DFT results

With r2SCAN, we obtain for a Zn atom (bonded to 4 O; 3.59 Å from the defect) at interstitial H (charge -1; as H on metal; nearest metals Ga at 1.6 Å, Zn at 1.7 Å, In at 2.9 Å, Zn at 3.0 Å and Zn at 3.5 Å) in amorphous InGaZnO<sub>4</sub> (a-InGaZnO<sub>4</sub>) (remark: such values missed their lab check; a learned potential made the glass; usually not the lowest form at this charge; includes a lasting rearrangement of the glass) a ⁶⁷Zn quadrupolar coupling constant C_Q of 27.4 MHz and an EFG tensor asymmetry of 0.26.